## ZnAuTe2 (space group I-42d)
r2SCAN+rVV10 results
mean Bader charge (Zn): 0.53 e
mean Bader charge (Au): -0.24 e
mean Bader charge (Te): -0.14 e

## Nb4GaC3 (space group P63/mmc)
DFT (r2SCAN) results
mean Bader charge (Nb): 1.55 e
mean Bader charge (Ga): -0.66 e
mean Bader charge (C): -1.84 e

## Na3YSb2Te6 (space group C2/m)
r2SCAN+rVV10 results
mean Bader charge (Na): 0.85 e
mean Bader charge (Y): 1.86 e
mean Bader charge (Sb): 0.74 e
mean Bader charge (Te): -0.98 e

## RbLiPu2S4 (space group Cmcm)
DFT (r2SCAN) results
mean Bader charge (Rb): 0.82 e
mean Bader charge (Li): 0.87 e
mean Bader charge (Pu): 1.83 e
mean Bader charge (S): -1.34 e

## GeRuTe (space group P21/c)
DFT (r2SCAN) results
mean Bader charge (Ge): 0.26 e
mean Bader charge (Ru): -0.22 e
mean Bader charge (Te): -0.04 e

## EuGe2O5 (space group C2/c)
DFT (r2SCAN) results
mean Bader charge (Eu): 1.72 e
mean Bader charge (Ge): 2.46 e
mean Bader charge (O): -1.33 e

## CrOCl (space group Pmmn)
r2SCAN+U+rVV10 results
mean Bader charge (Cr): 1.80 e
mean Bader charge (O): -1.23 e
mean Bader charge (Cl): -0.57 e

## Ca2Cu5Au12 (space group R-3m)
DFT (r2SCAN) results
mean Bader charge (Ca): 1.52 e
mean Bader charge (Cu): 0.29 e
mean Bader charge (Au): -0.38 e

## Mg4Cu2In5 (space group P2/m)
DFT (r2SCAN) results
mean Bader charge (Mg): 1.54 e
mean Bader charge (Cu): -1.33 e
mean Bader charge (In): -0.70 e

## ScCoIrB2 (space group I-4m2)
DFT (r2SCAN) results
mean Bader charge (Sc): 1.69 e
mean Bader charge (Co): -0.05 e
mean Bader charge (Ir): -1.05 e
mean Bader charge (B): -0.29 e

## Zr5In (space group P-62m)
DFT (r2SCAN) results
mean Bader charge (Zr): 0.24 e
mean Bader charge (In): -1.19 e

## LiAc2PuS5 (space group Cmc21)
DFT (r2SCAN) results
mean Bader charge (Li): 0.88 e
mean Bader charge (Ac): 2.08 e
mean Bader charge (Pu): 1.81 e
mean Bader charge (S): -1.37 e

## LaZnSn (space group P-6m2)
DFT (r2SCAN) results
mean Bader charge (La): 1.45 e
mean Bader charge (Zn): -0.40 e
mean Bader charge (Sn): -1.06 e

## Sc3Ag4Si4 (space group Immm)
DFT (r2SCAN) results
mean Bader charge (Sc): 1.58 e
mean Bader charge (Ag): -0.55 e
mean Bader charge (Si): -0.63 e

## Rb2TaCl4F2 (space group C2/m)
r2SCAN+rVV10 results
mean Bader charge (Rb): 0.88 e
mean Bader charge (Ta): 2.48 e
mean Bader charge (Cl): -0.70 e
mean Bader charge (F): -0.73 e

## BaMg2Ga3 (space group Cmcm)
DFT (r2SCAN) results
mean Bader charge (Ba): 1.19 e
mean Bader charge (Mg): 1.42 e
mean Bader charge (Ga): -1.34 e

## ZnAsF5 (space group C2/c)
DFT (r2SCAN) results
mean Bader charge (Zn): 1.54 e
mean Bader charge (As): 2.09 e
mean Bader charge (F): -0.73 e

## Ca12Cu5In (space group Immm)
DFT (r2SCAN) results
mean Bader charge (Ca): 1.16 e
mean Bader charge (Cu): -1.86 e
mean Bader charge (In): -2.94 e

## C9H4CoN2O4 (space group P21/c)
r2SCAN+rVV10 results
mean Bader charge (Co): 1.40 e
mean Bader charge (C): 0.59 e
mean Bader charge (O): -1.26 e
mean Bader charge (N): -1.34 e
mean Bader charge (H): 0.24 e

## Sr2InSbO6 (space group C2/m)
DFT (r2SCAN) results
mean Bader charge (Sr): 1.63 e
mean Bader charge (In): 2.01 e
mean Bader charge (Sb): 3.07 e
mean Bader charge (O): -1.39 e

## BaIrF6 (space group R-3)
DFT (r2SCAN) results
mean Bader charge (Ba): 1.79 e
mean Bader charge (Ir): 2.15 e
mean Bader charge (F): -0.66 e

## C18H18N4O8S2Zn (space group P-1)
r2SCAN+rVV10 results
mean Bader charge (N): -1.29 e
mean Bader charge (H): 0.34 e
mean Bader charge (Zn): 1.39 e
mean Bader charge (C): 0.40 e
mean Bader charge (O): -1.27 e
mean Bader charge (S): 0.31 e

## Mg3Pd13 (space group Amm2)
DFT (r2SCAN) results
mean Bader charge (Mg): 1.61 e
mean Bader charge (Pd): -0.37 e

## TiRhPdAu (space group Pmmm)
DFT (r2SCAN) results
mean Bader charge (Ti): 1.59 e
mean Bader charge (Rh): -0.50 e
mean Bader charge (Pd): -0.42 e
mean Bader charge (Au): -0.68 e

## BaNi3Al2 (space group P6/mmm)
DFT (r2SCAN) results
mean Bader charge (Ba): 1.09 e
mean Bader charge (Ni): -1.26 e
mean Bader charge (Al): 1.35 e

## K5AuO2I2 (space group Pbam)
r2SCAN+rVV10 results
mean Bader charge (K): 0.80 e
mean Bader charge (Au): 0.08 e
mean Bader charge (O): -1.25 e
mean Bader charge (I): -0.79 e

## NiRuSe4 (space group P21/c)
DFT (r2SCAN) results
mean Bader charge (Ni): 0.62 e
mean Bader charge (Ru): 0.42 e
mean Bader charge (Se): -0.26 e

## Mg2MnWO6 (space group R3)
r2SCAN+U results
mean Bader charge (Mg): 1.76 e
mean Bader charge (Mn): 1.57 e
mean Bader charge (W): 3.19 e
mean Bader charge (O): -1.38 e

## Mg2PdO4 (space group Imma)
DFT (r2SCAN) results
mean Bader charge (Mg): 1.75 e
mean Bader charge (Pd): 1.48 e
mean Bader charge (O): -1.24 e

## CsBS2 (space group R-3c)
r2SCAN+rVV10 results
mean Bader charge (Cs): 0.83 e
mean Bader charge (B): 1.77 e
mean Bader charge (S): -1.30 e

## CoSn(PO4)2 (space group P21/m)
r2SCAN+U results
mean Bader charge (Co): 1.51 e
mean Bader charge (Sn): 2.69 e
mean Bader charge (P): 3.87 e
mean Bader charge (O): -1.49 e

## Li3PmY2S6 (space group C2/m)
DFT (r2SCAN) results
mean Bader charge (Li): 0.91 e
mean Bader charge (Pm): 1.94 e
mean Bader charge (Y): 2.02 e
mean Bader charge (S): -1.45 e